Computed values

[r2SCAN0] MgTlF3 (Pm-3m): calculated widest gap in the density of states around EF = 6.271 eV, calculated occupied-unoccupied gap = 6.271 eV